Computed values

With r²SCAN, we obtain for an O atom (bonded to 1 In, 1 Ga and 1 Zn; 3.34 Å from the defect) at an O vacancy (charge 0; the missing O was bonded to 3 In and 1 Ga; nearest metals In at 1.3 Å, Ga at 2.0 Å, In at 2.4 Å, In at 2.5 Å and Zn at 3.1 Å) in non-crystalline In–Ga–Zn oxide with [In]:[Ga]:[Zn] = 1:2:1 (remark: such values missed their lab check; a learned potential made the glass) a nuclear quadrupole coupling constant C_Q of ¹⁷O of 5.36 MHz and a quadrupole asymmetry parameter η of 0.53.
With r2SCAN with HSE06 band edges, we obtain for a lanthanum-for-aluminum substitution (LaAl) in α-aluminium oxide (in the growth that favours it most, with chemical potentials relative to the elements of -1.62 eV for La and -0.1 eV for Al) (remark: not converged with the cell's size; the defect may not keep this charge in a larger cell; not checked against measurements) a defect formation energy of the -1 charge state for EF at the valence band edge of 14.05 eV.
Calculations on gaseous TaBr4 (name: tantalum tetrabromide) with ωB97M-V without VV10//ωB97X-D3(BJ) yield a dipole moment μ of 0.00 D.
With LDA on r2SCAN+rVV10 geometries, we obtain for a shorted MIM capacitor with a wurtzite Al0.67Sc0.33N(0001) dielectric and Pt(111) electrodes (8 cation planes thick, ordered alloy with zigzag chains of the rarer cation, fcc Pt strained to fit the film, single domain, with 1 N added for each outermost cation at its top interface, polarized toward the top interface) (remark: not checked against measurements) a Φn(top interface) − Φn(stoichiometric top interface) of -0.42 eV.
With ωB97M-V//ωB97X-D3(BJ), we obtain for FeCl2(CO)3⁻(g) → FeCl(CO)3(g) + Cl⁻(g) (remark: not checked against measurements; far from the other functionals; a ground state's spin is unsure) a fragmentation energy at 0 K of 1.96 eV.
Calculations on the silicon-fluorine pair (Si_C–F_i) in 4H-carborundum (4H polytype, charge -1, on the C site with 4 Si at 1.88 to 1.90 Å, atom: C with 4 Si at 1.84 to 1.93 Å and 1 F at 2.29 Å, 2.3 Å from the defect) with HSE06 ΔSCF on r2SCAN geometries (remark: such values missed their lab check) yield a C 1s core-level shift relative to the same site in the perfect crystal of -0.81 eV and a C 1s XPS chemical shift vs. the mean of all carbon sites in the defect-free crystal of -0.78 eV.
Calculations on an aluminum-for-vanadium substitution (Al_V) in divanadium nitride (space group P-31m, no. 162) with RPBE on r2SCAN geometries (remark: not checked against measurements) yield a solution energy of Al relative to bulk Al and bulk V of 1.21 eV.
With r2SCAN-D4//ωB97X-D3(BJ), we obtain for gaseous InH2Br (name: bromodihydridoindium) (remark: not checked against measurements) a vertical ionisation energy (VIE) of 9.90 eV, an adiabatic ionization potential of 9.75 eV, an electron affinity at the fixed neutral geometry of 0.61 eV, an adiabatic electron affinity (EA_a) of 1.22 eV and an E(neutral) − E(anion) at the anion's equilibrium geometry of 2.04 eV.
Calculations on an ordered monolayer of the carboxylic acid C19H38O2 (R-COOH → RCOO* + ½ H2, R = octadecyl) on clean tungsten (110) surface (4.04 molecules per nm², 2 per cell) with optB88-vdW on rev-vdW-DF2 geometries (remark: this kind of calculation missed its lab check; such changes were mostly too negative; noisy by about 0.05 eV) yield a work function change upon coating of -1.96 eV.
With LAK on r2SCAN geometries, we obtain for an In atom (bonded to 5 O at 2.06 to 2.24 Å) in amorphous InGaO_x (In/Ga = 3/1) (defect-free, quenched sample 2) (remark: such values missed their lab check, which had only other elements; a learned potential made the glass) a ¹¹⁵In quadrupolar coupling constant C_Q of -144 MHz.
Calculations on orthorhombic antipolar Hf0.5Zr0.5O2 (space group No. 61, Pbca) containing gadolinium on 6.25% of its cation sites and charge-balancing oxygen vacancies on 1.56% of its O sites (clamped to the polar phase's (111) plane at -1% biaxial strain, in its own lowest orientation, one quasi-random Hf15Zr15Gd2O63 cell) with DFT-LDA (remark: not checked against measurements; 4f levels left out) yield a computed electronic band gap (counting any defect levels) of 3.42 eV.
Calculations on F adatom on amorphous HfO2 with 6.7 OH/nm² (coverage 0.84 per nm²) with RPBE-D3//r2SCAN+rVV10 (remark: not checked against measurements; one small patch, and a learned potential made the glass) yield a binding energy to the surface (negative if bound) of -2.76 eV and an Ead referenced to 0.5 F2 of -1.78 eV.
With r2SCAN+rVV10, we obtain for Ta(NMe2)5 adsorbed on bare cubic TaN(100), distorted (coverage 0.65 per nm², intact) (remark: partly dissociated, with a bond stretched by over 18%; the thin slab distorts; the surface is metastable, as it has a lower form) a length of the shortest adsorbate-to-surface N-Ta bond of 2.23 Å, a length of the shortest adsorbate-to-surface H-Ta bond of 2.23 Å, a length of the shortest adsorbate-to-surface Ta-N bond of 2.09 Å, a largest Ta-N bond length change, adsorbed minus free molecule of 0.468 Å, a largest C-N bond length change, adsorbed minus free molecule of 0.029 Å and a largest C-H bond length change, adsorbed minus free molecule of -0.019 Å.
Calculations on a neutral Zr atom interacting with a neutral Pb atom in vacuum (lowest electronic state found, spin-unrestricted) with scalar-relativistic LDA (remark: unlike r2SCAN's) yield a number of unpaired electrons (nα − nβ) at r = 0.4 Å of 2, a number of unpaired electrons (nα − nβ) at r = 1.8 Å of 0.00, a number of unpaired electrons (nα − nβ) at r = 2 Å of 0.00, a number of unpaired electrons (nα − nβ) at r = 2.4 Å of 0.00 and a number of unpaired electrons (nα − nβ) at r = 2.6 Å of 0.00.
Calculations on the gas-phase reaction AlH2Br → AlHBr + H with a collision-limit estimate on ωB97M(2)//PBE0-D3(BJ) (remark: not checked against measurements) yield a log10 of an upper bound on the high-pressure rate constant in s⁻¹ at 200 °C of -21.8, a log10 of an upper bound on the high-pressure rate constant in s⁻¹ at 300 °C of -15.0 and a log10 of an upper bound on the high-pressure rate constant in s⁻¹ at 400 °C of -10.3.
With RPBE//rev-vdW-DF2, we obtain for TiCp2 adsorbed on Al-terminated Al3Ti(110) (remark: the same calculation in rev-vdW-DF2 missed its lab check; a bond is so stretched that an adsorbate may be little more than its pieces; some starts fell apart, so it may be short-lived) a formation energy relative to Ti(s), CH4(g) and H2(g) of 12.20 eV.
With r²SCAN, we obtain for an O atom (bonded to 2 In, 1 Ga and 1 Zn; 3.34 Å from the defect) at an O vacancy holding one H (charge +1; as H on metal; the missing O was bonded to 1 In, 1 Ga and 1 Zn; nearest metals Ga at 2.0 Å, In at 2.3 Å, Zn at 2.5 Å, Ga at 2.8 Å and Ga at 3.2 Å) in amorphous InGaZnO4 (a-InGaZnO4) (remark: not checked against measurements; a learned potential made the glass; without the cell's charged background, about 0.2 eV higher per unit of positive charge; with the core hole its sign may differ) an initial-state O 1s core-level shift (CLS) from the mean O binding energy in the defect-free film of 0.07 eV and an initial-state chemical shift of the O 1s XPS binding energy from the same atom's defect-free value of 0.17 eV.
Calculations on gaseous Ir(acac)3 (name: tris(acetylacetonato)iridium) with ωB97X-D3(BJ) yield a stockholder (Hirshfeld) charge on Ir of 0.36 e and a Hirshfeld charge on each acetylacetonato ligand of -0.12 e.
Calculations on the gas-phase dissociation BiOCl → BiO + Cl with CCSD(T)//ωB97X-D3(BJ) (remark: not checked against measurements) yield a bond dissociation energy at 0 K of 2.82 eV.
Calculations on a phosphorus-for-oxygen substitution (PO) in α-quartz silicon dioxide (in its lowest form at each charge) with r²SCAN (remark: not checked against measurements) yield a transition level ε(0/−) measured from the VBM of 4.07 eV, a rate of change with pressure of ET − EV for the (0/-1) level of 27 meV/GPa and a pressure coefficient of EC − ε(0/-1) of 66 meV/GPa.
With r2SCAN+rVV10, we obtain for one Ni atom on free-standing monolayer 1H-WSe2 with one W vacancy (where it lands from above) (remark: this method missed its lab check) an out-of-plane position relative to the sheet center plane of 0.23 Å.
With ωB97X-D3(BJ), we obtain for gaseous SiI(NMe2)3 (name: tris(dimethylamino)iodosilane) a Si–I separation of 2.491 Å, a centre-to-ligand Si–N distance of 1.701 Å, an angle I-Si-N of 107 ° and a N-Si-N bond angle of 112 °.
With PBE0-D3(BJ)//ωB97X-D3(BJ), we obtain for the gas-phase reaction e + TaF3(NH2) → NH2⁺ + TaF3 + 2e (remark: not checked against measurements) a thermodynamic energy threshold E_thr at 0 K of 14.89 eV.
With ωB97M-V//ωB97X-D3(BJ), we obtain for the product complex for the gas-phase ligand-exchange reaction InCl3 + Al(C2H5)3 → In(C2H5)Cl2 + Al(C2H5)2Cl (singlet) (remark: not checked against measurements) a relative enthalpy ΔH at 298 K (isolated reactants taken as zero) of -208.6 kJ/mol.